Computed values

orthorhombic GeS(100) grown on rhombohedral Sb2Te3(0001) by r2SCAN+rVV10 with HSE06 band edges => E_v(GeS) - E_v(Sb2Te3) -0.323 eV, E_c(GeS) - E_c(Sb2Te3) 1.15 eV
Pnma YCuS2(100) on P63mc CdS(11-20) by r2SCAN+rVV10 with HSE06 band edges => E_v(YCuS2) - E_v(CdS) 0.449 eV, E_c(YCuS2) - E_c(CdS) 0.909 eV
h-YInO3(10-10) grown on tetragonal AuI(001) by r2SCAN+rVV10 with HSE06 band edges => E_v(YInO3) - E_v(AuI) -1.36 eV, E_c(YInO3) - E_c(AuI) 0.111 eV
monoclinic HfS3(001) grown on cubic Y2O3(110) by r2SCAN+rVV10 with HSE06 band edges => E_v(HfS3) - E_v(Y2O3) -0.710 eV, E_c(HfS3) - E_c(Y2O3) -4.45 eV
tetragonal Ba4As2O(001) grown on orthorhombic AlInN2(010) [wurtzite (10-10)] by r2SCAN+rVV10 with HSE06 band edges => E_v(Ba4As2O) - E_v(AlInN2) 0.877 eV, E_c(Ba4As2O) - E_c(AlInN2) -0.506 eV
trigonal Ho2O2Se(01-11) grown on perovskite GdGaO3(001) by r2SCAN+rVV10 with HSE06 band edges (remark: 4f levels left out) => E_v(Ho2O2Se) - E_v(GdGaO3) 2.21 eV, E_c(Ho2O2Se) - E_c(GdGaO3) -0.650 eV
zircon-type ZrSiO4(100) grown on trigonal La2O3(0001) by r2SCAN+rVV10 with HSE06 band edges => E_v(ZrSiO4) - E_v(La2O3) -1.04 eV, E_c(ZrSiO4) - E_c(La2O3) 0.179 eV
orthorhombic PbO(100) grown on tetragonal AgInSe2(101) by r2SCAN+rVV10 with HSE06 band edges => E_v(PbO) - E_v(AgInSe2) -0.00861 eV, E_c(PbO) - E_c(AgInSe2) 2.01 eV